{"compound": "H atom in an interstitial position near the boundary between nitrided SiO2 and 4H-SiC polar faces", "system": "0.2 Å into the amorphous SiO2 from interface 2, the C face, (000-1), of 4H-SiC against nitrided SiO2, bonded to 1 N at charge +1, bonded to 1 C at charge -1", "method": "TASK", "remark": "one site in one model; includes a wider rearrangement of the stack; its rebonding leaves an atom further out short of a bond; the same calculation in HSE06 missed its lab check", "trap energy E_T − E_V for the +1/-1 transition, with E_V of 4H-SiC [eV]": 1.10}
{"compound": "SiHI2 adsorbed on the I-precovered Si-terminated C54-TiSi2(111) surface (5.9 I/nm²)", "system": "1.36 nm² cell", "method": "rev-vdW-DF2", "remark": "this method missed its lab check on clean surfaces; the surface itself rearranges; the layer rearranges into a higher form than its reference, and a lower one may exist; the layer has a lower arrangement that the search missed", "formation energy E_f with respect to gaseous HI, SiH4 and H2 [eV]": -1.68, "change in E_ads with respect to the pristine surface (positive = less strongly bound) [eV]": 0.80}
{"compound": "corundum (alumina)", "system": "hafnium–vacancy complex (HfAl–VAl), charge 0, spin 1, about C1 symmetry, nucleus: O with 4 Al at 1.85 to 2.08 Å, 2.29 Å from the atom with the most spin", "method": "r²SCAN on HSE06 geometries", "¹⁷O quadrupole coupling constant [MHz]": 3.36, "Voronoi spin population of the atom [electrons]": 0.146}
{"compound": "amorphous ternary oxide containing gallium and zinc in a mole ratio of 2 to 1", "system": "O atom (bonded to 2 Ga and 1 Zn; 2.77 Å from the defect) at an O vacancy (charge 0; the missing O was bonded to 2 Ga and 1 Zn; nearest metals Ga at 1.7 Å, Zn at 1.7 Å, Ga at 2.4 Å, Ga at 3.2 Å and Ga at 3.5 Å)", "method": "HSE06 on r²SCAN geometries", "remark": "such values missed their lab check; a learned potential made the glass; the sign means little, as η is near 1", "NQCC C_Q for ¹⁷O [MHz]": 5.59}